* K4HgP2 (R-3m), (11-20) surface, 5.6 Å film: HSE06@PBE calculated energy band gap 1.1 eV